Calculated properties

r²SCAN with HSE06 band edges run on Ca2B6O11 (P21/c), Si on B's site, site 4e at 0.01 0.25 0.99, in the growth that favours it most finished: E_f(q = +1, E_F = E_VBM) = -2.98 eV, E_f(q = 0, E_F = E_VBM) = 2.73 eV, E_f(q = -1, E_F = E_VBM) = 7.35 eV